Task: estimate the r2SCAN+rVV10 result for orthorhombic CaSn2Te4 (space group Cmcm).
Answer: position of the reflectivity dip 520 nm and reflectance R(λ_dip) 46 %

Q: What does DFT-r2SCAN give for tetragonal Mg2Ir5ZnB2 (space group P4/mbm)?
A: The position of the reflectivity dip is 530 nm and the reflectance R(λ_dip) is 39 %.

Task: estimate the DFT-r2SCAN result for hexagonal HfTaCAs (space group P63mc).
Answer: position of the reflectivity dip 440 nm and reflectance R(λ_dip) 39 %

Task: estimate the DFT-r2SCAN result for rhombohedral Fe6CoPd (space group R-3m).
Answer: position of the reflectivity dip 430 nm and reflectance R(λ_dip) 49 %

Task: estimate the DFT-r2SCAN result for orthorhombic Ba2Pt2Zn (space group Immm).
Answer: position of the reflectivity dip 390 nm and reflectance R(λ_dip) 39 %

Q: What does DFT-r2SCAN give for rhombohedral Li2SrZn2Ge2 (space group R-3m)?
A: The position of the reflectivity dip is 440 nm and the reflectance R(λ_dip) is 40 %.

Task: estimate the DFT-r2SCAN result for ZrPd4Zn3 (space group R-3m).
Answer: position of the reflectivity dip 580 nm and reflectance R(λ_dip) 46 %

Task: estimate the DFT-r2SCAN result for tetragonal Li2CuSn2 (space group I41/amd).
Answer: position of the reflectivity dip 650 nm and reflectance R(λ_dip) 27 %

Task: estimate the r2SCAN+rVV10 result for monoclinic La4PSeS2 (space group P2/m).
Answer: position of the reflectivity dip 600 nm and reflectance R(λ_dip) 7 %

Q: What does DFT-r2SCAN give for YRu2RhB2 (space group Cmmm)?
A: The position of the reflectivity dip is 580 nm and the reflectance R(λ_dip) is 42 %.

Q: What does DFT-r2SCAN give for monoclinic Sr2Ru2CP2 (space group C2/m)?
A: The position of the reflectivity dip is 520 nm and the reflectance R(λ_dip) is 37 %.

Q: What does DFT-r2SCAN give for tetragonal Y4Ir3Pd (space group P4/mmm)?
A: The position of the reflectivity dip is 420 nm and the reflectance R(λ_dip) is 33 %.

Q: What does r2SCAN+rVV10 give for monoclinic Y6GaTe3Se2 (space group C2/m)?
A: The position of the reflectivity dip is 420 nm and the reflectance R(λ_dip) is 25 %.

Q: What does DFT-r2SCAN give for SrMgGa2Al (space group I-4m2)?
A: The position of the reflectivity dip is 460 nm and the reflectance R(λ_dip) is 51 %.

Q: What does DFT-r2SCAN give for tetragonal La2PdCuAs2O2 (space group P-4m2)?
A: The position of the reflectivity dip is 740 nm and the reflectance R(λ_dip) is 12 %.

Q: What does DFT-r2SCAN give for tetragonal HfZrIr6 (space group P4/mmm)?
A: The position of the reflectivity dip is 530 nm and the reflectance R(λ_dip) is 47 %.